Ga2SnTe (#122), temperature: 800
functional: PET-MAD, by classical dynamics
mean linear thermal expansion coefficient from 300 to 800 K by molecular dynamics with a universal interatomic potential: 11.1 10⁻⁶/K

In6S7 (#11), temperature: 800
functional: PET-MAD, by classical dynamics
mean linear thermal expansion coefficient from 300 to 800 K by molecular dynamics with a universal interatomic potential: 16.7 10⁻⁶/K